Calculated properties

Crystal  Case  Theory  Remark  Result
gaseous LaCl2(OtBu)  name: (tert-butoxo)dichlorolanthanum  G0W0@ωB97X-D3(BJ)//ωB97X-D3(BJ)  not checked against measurements  IE of occupied level 13, numbered from the top with degenerate levels merged 22.6 eV; IE of occupied level 14, numbered from the top with degenerate levels merged 22.7 eV; IE of occupied level 15, numbered from the top with degenerate levels merged 23.2 eV; IE of occupied level 16, numbered from the top with degenerate levels merged 24.3 eV; IE of occupied level 17, numbered from the top with degenerate levels merged 26.6 eV; IE of occupied level 18, numbered from the top with degenerate levels merged 26.8 eV
amorphous In-Ga oxide (In:Ga = 1:2)  O atom (bonded to 1 In and 2 Ga; 2.96 Å from the defect) at an O vacancy holding one H (charge +1; as H on metal; the missing O was bonded to 1 In and 3 Ga; nearest metals Ga at 1.9 Å, Ga at 1.9 Å, Ga at 2.2 Å, In at 2.3 Å and Ga at 3.4 Å)  r2SCAN  such values missed their lab check; a learned potential made the glass; the sign means little, as η is near 1  NQCC C_Q for ¹⁷O 4.57 MHz; asymmetry parameter of the nuclear quadrupole interaction 0.90
bare α-quartz SiO2(0001) surface, dangling bonds closed by siloxane bridges  band of the antisymmetric C-H stretch of CH3 bonded to Si (6 modes per cell) at the reacting site after the step SiMe3(NMe2) → SiMe3* + NMe2*, in-plane cell area of 1.4 nm²  r²SCAN+rVV10  such values missed their lab check in r2SCAN+rVV10; the product may have lower forms  lowest harmonic normal-mode frequency within the band 3093 cm^-1; highest harmonic normal-mode frequency within the band 3139 cm^-1; harmonic wavenumber for polarization perpendicular to the surface 3100 cm^-1; harmonic frequency for in-plane polarization 3109 cm^-1
single In adatom at an A step (with a square microfacet) of Ru(0001)  -  r²SCAN+rVV10  this method missed its lab check on barriers; the slab's magnetism may be an artefact  activation energy for adatom hopping on the upper terrace 0.092 eV; activation energy for adatom hopping along the foot of the step 0.406 eV; step-edge crossing barrier for a downward hop, referenced to the adatom at the upper edge 0.161 eV; step-edge (Ehrlich–Schwoebel) barrier for interlayer hopping, descent saddle minus terrace saddle 0.309 eV
the reactant complex of the gas-phase ligand exchange BHBr2 + AlH3 → BH2Br + AlH2Br  singlet  ωB97X-D3(BJ)  -  d(Al–Br) for the bond formed by the reaction 3.60 Å; bond order (Mayer) of the Al–Br bond formed on going from reactants to products 0.04
amorphous In-Ga-Zn oxide (In:Ga:Zn = 10:1:1)  O atom (neighbours Ga at 1.88 Å (which has 5 O), Zn at 1.93 Å (4 O), In at 2.13 Å (5 O); 1.88 Å from the defect) at an O vacancy (charge +2; the missing O was bonded to 2 In and 1 Zn; nearest metals Zn at 2.2 Å, In at 2.3 Å, In at 2.9 Å, Ga at 3.0 Å and In at 3.6 Å)  r2SCAN  not checked against measurements; a learned potential made the glass; without the cell's charged background, about 0.2 eV higher per unit of positive charge; with the core hole its sign may differ  O 1s binding energy shift in the initial-state approximation, relative to the O mean in the pristine film 0.30 eV; initial-state oxygen 1s core-electron binding energy minus that of the same atom without the defect 0.50 eV
insertion channel of the gas-phase SiHCl + InF3 reaction leading to In(SiHClF)F2  -  ωB97X-D3(BJ)  -  entropy change of the reaction at 298 K and 1 bar -149.9 J/(mol K); change in zero-point energy on reaction 12.4 kJ mol⁻¹
niobium (110) surface, bare before adsorption, with 6.5 × 10¹⁴ O atoms/cm² adsorbed  reaction 1/2 O2(g) → O(surface), surface area of 0.92 nm² per cell  RPBE//r²SCAN+rVV10  r2SCAN+rVV10 missed its lab check  mean reaction energy between zero coverage and this coverage -4.41 eV; average reaction energy from 4.3 per nm² to this coverage -4.21 eV